At the r2SCAN+rVV10 level, Sc4TaN5 (C2/m) shows a bulk elastic modulus of 245 GPa.
At the HSE06 with spin-orbit coupling level, CaAgBi (P63mc) shows a spin–orbit lowering of the HSE06 gap Eg of 0.10 eV.
According to r2SCAN+rVV10, FeTaTe3 (P21/m) has an interlayer slip barrier per unit area of 4.29 meV Å⁻² and a sliding energy barrier (higher value if there are two interlayer gaps) of 4.29 meV Å⁻².
At the DD-r2SCANH with spin-orbit coupling level, HgIn2Te4 (I-42m) shows a calculated band gap of 1.05 eV. Experimentally, it has a band gap of 0.9 eV (defect stannite, single crystal, 300 K, direct, E perpendicular to c, electroreflectance).
According to derived from HSE06, and from the study of doping limits (r2SCAN, against HSE06's band edges), chalcopyrite MgSnAs2 (I-42d) has an energy difference between the n-type and p-type doping limits of 1.20 eV.
At the r2SCAN level, a (013)-oriented Ti5Rh6Al surface (Immm) shows a surface energy per unit area of 2.21 J/m².
At the r2SCAN level, Sc2VAl3 (R-3m) shows an elongation of the Wulff shape of 1.12, a flatness of the crystal's equilibrium form of 1, a fractional area of the dominant set of symmetry-equivalent faces on the Wulff polyhedron of 43 %, a mean surface energy of the equilibrium morphology of 1.68 J/m², a ΔEf (5 nm particle) of -0.235 eV atom⁻¹ and an equilibrium crystal shape (ECS) sphericity Ψ of 0.97.
At the r2SCAN level, B2 ZrCo (Pm-3m) shows a total magnetic moment per atom of 0.49 Bohr magnetons per atom.
According to r2SCAN, interstitial H in Ti3GaC2 (P63/mmc) has a binding energy of an extra hydrogen atom to the host lattice of -0.03 eV, a relaxation volume of one H interstitial of 2.3 Å^3 and a total magnetic moment of the cell with one extra H atom relative to the pristine cell of 0.00 Bohr magnetons.
At the HSE06 level, AlSiCN (P3m1) shows a calculated minimum direct energy gap of 5.41 eV.
According to PBEsol, GaPb2Sb (I-42d) has a shear modulus μ of 14 GPa and a Young's modulus E of 38 GPa.
At the r2SCAN level, GdHgCd2 (Cmcm) shows an E_form of -0.36 eV atom⁻¹.
According to r2SCAN+rVV10, a (010)-oriented surface of lithium tetrabromopalladate(II) (Cmce) has an E_ads of H2O (this calculation's functional) of -0.69 eV.
According to r2SCAN, NaBa3PdO6 (R-3c) has an elongation of the Wulff shape of 1.06, a flatness of the crystal's equilibrium form of 1, a fractional area of the dominant set of symmetry-equivalent faces on the Wulff polyhedron of 45 %, a mean surface energy of the equilibrium morphology of 0.863 J/m², a ΔEf (5 nm particle) of -1.947 eV atom⁻¹ and an equilibrium crystal shape (ECS) sphericity Ψ of 0.95.
According to the study of doping limits (r2SCAN, against HSE06's band edges), ferroelectric LiNbO3 (R3c) has a CBM energy minus n-type Fermi-level pinning energy of 0.48 eV and a p-type pinning energy relative to the VBM of 2.12 eV.
At the r2SCAN level, a (20-1)-oriented Cu7Ge surface (P21/m) shows a WF of 4.55 eV.
At the r2SCAN level, a H interstitial in Cu6ZnGe (Pmm2) shows a binding energy of an extra hydrogen atom to the host lattice of -0.66 eV, a relaxation volume of one H interstitial of 3.3 Å^3 and a total magnetic moment of the cell with one extra H atom relative to the pristine cell of 0.00 Bohr magnetons.
At the r2SCAN level, ErMo2Al4 (I4/mmm) shows a bulk elastic modulus of 143 GPa.
At the r2SCAN level, cubic gadolinium oxide shows a mass density of 7.64 g/cc, a decomposition energy (negative if stable) of -473 meV atom⁻¹ and a cohesive energy of 7.03 eV atom⁻¹. Experiment gives it a density of 7.407 g/cm³ (cubic D5_3).
According to r2SCAN, a (01-12)-oriented Sr3FeRhO6 surface (R-3c) (remark: may be polar) has a surface energy per unit area of 1.38 J/m².
At the r2SCAN+rVV10 level, alpha-silver(II) sulfate (C2/c) shows a bulk elastic modulus of 45 GPa.
According to full matrix elements in PBEsol, on HSE06's bands, AgZn2AlO4 (I-42m) (carriers: electrons) has a μn computed using full matrix elements of 160 cm² V⁻¹ s⁻¹.
According to HSE06 with spin-orbit coupling where it matters, over all directions, TiW2O8 (C2/c) has an average electron effective mass of 1.77 mₑ.
According to RPBE, a (112)-oriented Sm2Cd3Sn3 surface (Pmmm) (remark: relaxed again to a volume 8% larger than its try's) has a DFT (RPBE) adsorption energy for H* of -0.14 eV, an energy of adsorption of OH (GGA-RPBE) of -1.00 eV and a RPBE adsorption energy of H relative to that of OH of 0.87 eV.
At the r2SCAN+rVV10 level, a (104)-oriented LiSc3Pt4 surface (P4/mmm) shows a WF of 3.87 eV.
At the r2SCAN level, Ga2Ge2O7 (C2/c) shows a calculated band gap of 3.45 eV.
At the a hydrogen-like model (on r2SCAN+rVV10's band mass) level, an Al interstitial in Ag2CdSiTeSe3 (Cm) (remark: a hydrogen-like estimate) shows a donor ionisation energy EC − ED calculated with HSE06 of 0.02 eV.
At the r2SCAN level, a (010)-oriented NaCu3O2 surface (Ibam) shows an ionisation energy of 4.56 eV.
At the r2SCAN+rVV10 level, C15 LaOs2 (Fd-3m) shows a mass density of 15.14 g/cc, a decomposition energy (negative if stable) of 65 meV atom⁻¹, a cohesive energy of 7.15 eV atom⁻¹ and a DOS at EF of 1.06 per eV per atom.
According to r2SCAN, Ta2NbSe2S4 (Cm) has a bulk elastic modulus of 36 GPa.
According to r2SCAN, a S interstitial in Hf3Zr6O (Cmc21) has a binding energy of an extra sulfur atom to the host lattice of 2.93 eV, a relaxation volume of one S interstitial of 18.1 Å^3 and a total magnetic moment of the cell with one extra S atom relative to the pristine cell of 0.00 Bohr magnetons.
According to r2SCAN, CrB-type NbB (Cmcm) has an elongation of the Wulff shape of 1.02, a flatness of the crystal's equilibrium form of 1.06, a fractional area of the dominant set of symmetry-equivalent faces on the Wulff polyhedron of 38.7 %, a mean surface energy of the equilibrium morphology of 3.31 J/m², a ΔEf (5 nm particle) of -0.552 eV atom⁻¹ and an equilibrium crystal shape (ECS) sphericity Ψ of 0.95.